First-principles data

Cu2In2S3Te in C2 was studied in HSE06 hybrid DFT (remark: doubtful: it includes the strain energy of another functional's geometry), where its formation enthalpy equals -0.54 eV atom⁻¹.